Calculated properties

## trigonal SrCa2Se3 [P-3m1, #164]
DD-RSH-CAM results
calculated minimum direct band gap: 4.399 eV

## rhombohedral MnS2 [R-3m, #166], biaxially strained by +3.6% in the (0001) plane
PBEsol+DMFT results
largest persistent d-electron local moment in the paramagnet: 3.245 μ_B
instantaneous d-shell moment (maximum over sites): 3.468 μ_B

## orthorhombic MoO2F2 [Pmc21, #26]
r²SCAN+rVV10 results
mass per unit volume: 2.810 g/cm^3
nearest-neighbor distance averaged over all atoms: 1.766 Å
lattice constant a: 6.381 Å
lattice parameter b: 3.944 Å
c lattice constant: 7.792 Å
mean bond length between the Mo site and its 4 nearest neighbours: 1.779 Å
experimental value: MoO2F2 (phase not stated): density = 3.494 g/cm³ (298 K)

## hexagonal TiPdP [P-62m, #189]
r²SCAN+rVV10 results
formation energy per atom: -0.99 eV/atom